carbon interstitial at the Σ5 (310)[001] symmetric tilt GB in NiAl (CsCl structure type), ground-state solute position, one solute per 0.78 nm² of boundary by r2SCAN -> shortest C-Ni distance from the solute 2.05 Å, shortest C-Al distance from the solute 2.20 Å, Voronoi volume of the C solute 7.8 Å³